Computed values

* ordered HgSe0.75S0.25 [Amm2, no. 38], uniaxial strain ε = -4.5% along [010]: N12 V/N 29.7 Å^3/atom
* TaNbMoSi6 [P2, no. 3]: DFT (r2SCAN) V/N 14.1 Å^3/atom
* MgBiO3 [R-3, no. 148], (10-10) biaxial strain, ε = +2%: DFT (PBEsol) V/N 13.9 Å^3/atom
* TiSiC2 [Pmc21]: vdW-DF3-opt2 V/N 11.4 Å^3/atom
* KCdSb [P4/nmm]: PET-OMAD-S (machine-learned potential) V/N 31.0 Å^3/atom
* VCu [P4/mmm, no. 123]: TM V/N 12.2 Å^3/atom
* Ti2Sn3C5 [P3m1, no. 156]: DFT (r2SCAN) V/N 14.7 Å^3/atom
* RbZn4P2As [P4/mmm]: PBEsol+SOC V/N 20.7 Å^3/atom